According to r²SCAN+rVV10, SiMeCl3 adsorbed on fluorinated monoclinic HfO2(-111), with 18.3 F per nm² (coverage 0.76 per nm², intact) (remark: the surface is metastable, as it has a lower form) has a total Bader charge summed over the adsorbate atoms, net of nuclear charge of 0.04 e and a change in vacuum level on adsorption of -0.17 eV.
According to dielectric-dependent r²SCAN hybrid on r²SCAN geometries, the 60° perfect dislocation in CdTe (cadmium telluride) (F-43m) (Burgers vector 1/2⟨110⟩, line along ⟨110⟩, glide plane (111), lowest core structure found, dipole array with cores 22 Å apart) (remark: the same calculation in HSE06 missed its lab check) has an E_HOMO − E_VBM(bulk) over both dislocation cores, with bulk Eg = 1.82 eV of 0.62 eV and a lowest empty electronic level of the two cores, referenced to the bulk Ev (Eg,bulk = 1.82 eV) of 1.71 eV.
According to r²SCAN + Boltzmann transport with electron-phonon scattering, RhB (P63/mmc) (remark: this method missed its lab check on Hall coefficients for a constant mean free path) has an ordinary Hall coefficient for B ∥ a and ωcτ ≪ 1 at 295 K (RH < 0 for electrons) of 4.40 ×10⁻¹⁰ m³/C, a low-field ordinary Hall coefficient RH at 295 K for B ∥ c of -0.076 ×10⁻¹⁰ m³/C, an ordinary Hall coefficient R0 in the weak-field limit at 295 K, averaged over directions (negative for electron-like carriers) of 2.91 ×10⁻¹⁰ m³/C and a 295 K Hall mobility calculated from directional means (phonon scattering only) of 40 cm² V⁻¹ s⁻¹.
At the r²SCAN+rVV10 level, tetragonal (P42/nmc) ZrO2 with Er on 18.8% of the cation sites and compensating vacancies on 4.69% of the O sites (stress-free, one quasi-random Zr26Er6O61 cell) (remark: nearer to cubic than to tetragonal) shows a mass density of 6.659 g/cm³ and an effective polar vibrational mode frequency of 248 1/cm.
At the r²SCAN+rVV10 level, the etch step (*N)3Si(NH2) + HF(g) → (*N)3SiF + NH3(g) (HF replacing NH2) on amorphous Si3N4 with 4.3 NH2 and 4.3 NH per nm² (at the Si that starts bonded to N at 1.72, N at 1.75, N at 1.77 and N at 1.77 Å, whose 1.72 Å bond breaks, 1.16 nm² cell) (remark: its edge-sharing tetrahedra may be unusually reactive; one patch of a glass that a learned potential made; one site of one small amorphous model; the surface is metastable, as it has a lower form) shows a slab HOMO energy vs. vacuum after reaction, with any gas-phase product removed of -4.72 eV, a lowest unoccupied energy level of the slab relative to vacuum after the reaction step and removal of any gaseous product of -0.86 eV and an outward surface dipole change per cell from before to after the step, with any gas-phase product removed of -0.14 e Å.
According to HSE06+D3(BJ)//r²SCAN+rVV10, Mo 2-atom cluster on dimerized Si(100)-(2×1) carrying a single H on every dimer atom (lowest form found, including any reaction with the surface) (remark: the same calculation in r2SCAN+rVV10 missed its lab check; it reacts with the surface, and a lower structure may well be missing; the program warned about an electronic state) has an E_bind per atom, free-atom reference (positive = stable) of 2.93 eV.
At the DFT-r2SCAN level, the Mo-rich antiphase boundary on (0 0 1) with displacement vector 1/3[0 0 -1] in C11b MoSi2 shows an excess volume per area (against the perfect crystal with as many atoms) of 0.32 Å, a d_min(Si-Si) of 2.57 angstrom, a minimum Si-Mo distance of 2.57 angstrom and a d_min(Mo-Mo) of 2.82 angstrom.
At the r²SCAN+rVV10 level, a 5-layer stack of MoS2 in AbA CaC BcB CaC AbA stacking (sites lettered from the bottom, anions in capitals) (remark: not checked against measurements) shows a VBM at Γ relative to the vacuum level above of -5.581 eV, a layer 1 contribution to the VBM (layers counted from the bottom) of 8 %, a layer 2 contribution to the VBM (layers counted from the bottom) of 27 %, a layer 3 contribution to the VBM (layers counted from the bottom) of 31 %, a layer 4 contribution to the VBM (layers counted from the bottom) of 27 % and a layer 5 contribution to the VBM (layers counted from the bottom) of 8 %.